Simulation summary

Task: estimate the PBE result for Be2YN2Br (#187) (remark: doubtful).
Answer: DOS within ~0.4 eV of EF 0.282 states/eV per atom